Calculated properties

phenacite-type trigermanium tetranitride, +1% isotropic strain within the (0001) plane; DFT (PBEsol); strain energy: 3.129 meV per atom; avg. in-plane stress (+ = tension): 3.993 GPa
PtNi3SiGe3 in Pm, +3% shear strain between [100] and [010]; MACE-MPA-0 (machine-learned potential); strain energy: 3.408 meV per atom; τ: 2.566 GPa
4H-carborundum, uniaxially strained by +2.4% along [1-100], zero transverse strain; Vashishta (force field); strain energy: 7.085 meV per atom; σ (uniaxial, tension positive): 8.874 GPa
nickelous bromide (NiBr2), two-dimensional (2D) nanosheet, +2% in-plane uniaxial strain perpendicular to the shortest lattice vector; PET-OMat-S (machine-learned potential); strain energy: 2.150 meV per atom; 2D uniaxial stress σ (positive in tension): 0.861 N/m
Mo3VS2Te6 in Pmm2, #25, +3% isotropic strain within the (010) plane; rev-vdW-DF2 (remark: doubtful); strain energy: 18.38 meV per atom
CoNi2Si6 in Immm, +3% uniaxial strain along [100]; MACE-MPA-0 (machine-learned potential); strain energy: 6.192 meV per atom; σ (uniaxial, tension positive): 4.982 GPa
α-GeTe in R3m, -1.2% uniaxial strain along [0001]; DFT (PBE); strain energy: 0.910 meV per atom; σ (uniaxial, tension positive): -0.810 GPa
intermetallic CoPd in Pm, #6, under +6.75% shear between [001] and [010]; MEAM (force field); strain energy: 14.33 meV per atom; τ: 5.206 GPa
MgTiCo6C2 (magnesium titanium cobalt carbide) in P4/mmm, #123, uniaxial strain ε = -1% along [100]; DFT (PBEsol); strain energy: 1.315 meV per atom; σ (uniaxial, tension positive): -4.081 GPa
Sn2Ge3Se2Te3 in Cm, #8, -1.5% isotropic strain within the (001) plane; DFT (PBEsol); strain energy: 3.493 meV per atom; avg. in-plane stress (+ = tension): -1.340 GPa
L21 AuAgZn2, +1.6% isotropic strain within the (001) plane; SevenNet-l3i5 (machine-learned potential); strain energy: -0.385 meV per atom; avg. in-plane stress (+ = tension): -0.225 GPa
zirconium disulphide (ZrS2), two-dimensional (2D) nanosheet, uniaxial strain of +4% parallel to the shortest primitive vector; DFT-LDA; strain energy: 12.83 meV per atom; 2D uniaxial stress σ (positive in tension): 2.825 N/m
titanium monoaluminide (TiAl) in P-6m2, #187, -1% isotropic strain within the (0001) plane; PET-OMat-S (machine-learned potential); strain energy: 2.054 meV per atom; avg. in-plane stress (+ = tension): -2.016 GPa
Pb3Zr2TiO9 in Cm, +2.25% uniaxial strain along [001]; DFT (PBE); strain energy: 2.701 meV per atom; σ (uniaxial, tension positive): 2.676 GPa
Sc3AlN4 (scandium aluminum nitride) in R-3m, #166, -0.75% isotropic strain within the (10-10) plane; DFT (PBE); strain energy: 1.809 meV per atom; avg. in-plane stress (+ = tension): -3.608 GPa
B2 PdAl in Pm-3m, -1% biaxial strain in the (110) plane; MACE-MPA-0 (machine-learned potential); strain energy: 2.223 meV per atom; avg. in-plane stress (+ = tension): -2.540 GPa
MgZnTi2O6 (magnesium zinc titanium oxide) in R3, #146, +1% isotropic strain within the (0001) plane; DFT (PBE); strain energy: 2.305 meV per atom; avg. in-plane stress (+ = tension): 3.793 GPa
intermetallic NiPt in P3m1, #156, -1.6% isotropic strain within the (11-20) plane; MEAM (force field); strain energy: 7.028 meV per atom; avg. in-plane stress (+ = tension): -5.332 GPa
Hf2Zr5N7 (hafnium zirconium nitride) in R-3m, #166, (0001) biaxial strain, ε_∥ = -2.25%, ε_⊥ = 0; SevenNet-0 (machine-learned potential); strain energy: 23.67 meV per atom; avg. in-plane stress (+ = tension): -14.67 GPa
In5PAs4 in Cm, #8, -1.5% isotropic strain within the (001) plane; AM05; strain energy: 3.614 meV per atom; avg. in-plane stress (+ = tension): -1.454 GPa
CuPt-ordered Ga2PAs in R3m, +1.5% uniaxial strain along [0001]; r²SCAN+D3(BJ); strain energy: 2.300 meV per atom; σ (uniaxial, tension positive): 2.337 GPa
wurtzite cadmium(II) telluride in P63mc, #186, uniaxial strain ε = -1.5% along [0001]; DFT (PBEsol); strain energy: 1.329 meV per atom; σ (uniaxial, tension positive): -0.827 GPa
diantimony trisulfide (Sb2S3) in C2/m, #12, (001) biaxial strain, ε_∥ = +3%, ε_⊥ = 0; PBE+D3(BJ); strain energy: 10.77 meV per atom; avg. in-plane stress (+ = tension): 2.213 GPa
SiGe in Pm, -3% uniaxial strain along [001], other dimensions held; MACE-MPA-0 (machine-learned potential); strain energy: 9.423 meV per atom; σ (uniaxial, tension positive): -4.764 GPa
ScNb3 in P2/m, -2% uniaxial strain along [100]; DFT (PBE) (remark: doubtful); strain energy: 1.649 meV per atom
AgCuIn4 in I422, +3% uniaxial strain along [001], other dimensions held; vdW-DF-C09 (remark: doubtful); strain energy: 4.796 meV per atom
TiHfCN in R3m, +1.2% uniaxial strain along [0001]; MACE-MPA-0 (machine-learned potential); strain energy: 1.936 meV per atom; σ (uniaxial, tension positive): 4.682 GPa
CdZnTe2 in R3m, -2.25% biaxial strain in the (0001) plane, other dimensions held; AM05; strain energy: 12.59 meV per atom; avg. in-plane stress (+ = tension): -2.468 GPa
Sr4In2PN in Amm2, -1% uniaxial strain along [100]; PET-OMAD-S (machine-learned potential); strain energy: 0.512 meV per atom; σ (uniaxial, tension positive): -0.562 GPa
cubic double perovskite ScPb2SbO6, +1.5% isotropic strain within the (001) plane; DFT (PBEsol); strain energy: 5.481 meV per atom; avg. in-plane stress (+ = tension): 4.414 GPa
In2GaAs3 in P3m1, +4.5% biaxial strain in the (0001) plane; DFT (PBE); strain energy: 34.58 meV per atom; avg. in-plane stress (+ = tension): 4.134 GPa
intermetallic Cu12AlZnBi2 in P-6m2, #187, uniaxial strain ε = -2.4% along [11-20]; PET-MAD-S 1.6 (machine-learned potential); strain energy: 1.951 meV per atom; σ (uniaxial, tension positive): -1.991 GPa